DFT results

Formula	Space group	Functional	Result
CsCuCl2F	Fmmm	r2SCAN+rVV10	magnetization M 0.00 Bohr magnetons per atom
RaSrAmSbO6	P-1	DFT-r2SCAN	magnetization M 0.60 Bohr magnetons per atom
orthorhombic MgGaBr₃	Pnma	r2SCAN+rVV10	enthalpy of formation -1.22 eV/atom
rhombohedral Y₂SiBr₂	R3̄m	r2SCAN+rVV10	electron effective mass m* 0.33 mₑ
rhombohedral Pu₂Os₃Si	R3̄m	DFT-r2SCAN	6d orbital population per Pu atom (occupied states) 2.6; occupied Pu 6d band center relative to the Fermi level -3.22 eV; 5f orbital population per Pu atom (occupied states) 5.2; occupied Pu 5f band center relative to the Fermi level -1.46 eV; 5d orbital population per Os atom (occupied states) 6.9; occupied Os 5d band center relative to the Fermi level -2.85 eV
trigonal Ti₃GeCN	P3̄m1	DFT-r2SCAN	unscreened plasma energy of the conduction electrons 3.47 eV; smallest eigenvalue of the unscreened plasma frequency tensor 3.00 eV; lowest plasmon energy 16.19 eV; plasmonic FOM (−Re ε/Im ε) at 633 nm 0.20; solar-weighted absorptance of an optically thick sample 40 %; VLT (10 nm film) 26 %
orthorhombic MgMnSe₂	Pna2₁	r2SCAN+rVV10	B_0 53 GPa
BaZnSiO4	P63	DFT-r2SCAN	m_h* (ab plane) 19 mₑ; hole effective mass along the c axis 4.2 mₑ
rhombohedral K₃Y₃SnS₈	R3̄m	r2SCAN+rVV10	EFG V_zz (K) -2.15 ×10²¹ V/m²; (V_xx − V_yy)/V_zz at the K site 0.25; unsigned quadrupole coupling constant (QCC) of K 3.13 MHz; maximum potassium nuclear quadrupole resonance (NQR) frequency 1.58 MHz; EFG V_zz (Y) 3.47 ×10²¹ V/m²; (V_xx − V_yy)/V_zz at the Y site 0.06
tetragonal Sc₄Rh₅Zn	P4/mmm	DFT-r2SCAN	reflectivity for light of wavelength 450 nm 34 %; reflectivity for light of wavelength 550 nm 45 %; reflectivity for light of wavelength 633 nm 55 %; reflectivity for light of wavelength 650 nm 57 %
Ca2CoAuN	P4/mmm	DFT-r2SCAN	Im ε_inter at ħω = 3 eV 7.8; Im ε_inter at ħω = 5 eV 4.8
orthorhombic Mo₂Fe₆P₃	Pmmn	DFT-r2SCAN	g(E_F) 0.56 per eV per atom